Co5Ir2 (C2/m)
functional: r2SCAN
density: 13.25 g cm⁻³
ΔE vs. competing phases: 36 meV per atom
atomization energy per atom: 5.38 eV/atom
density of states at the Fermi level: 0.76 per eV per atom

TaW2MoTcO15 (P2_1)
functional: r2SCAN
density: 5.68 g cm⁻³
ΔE vs. competing phases: 19 meV per atom
atomization energy per atom: 6.10 eV/atom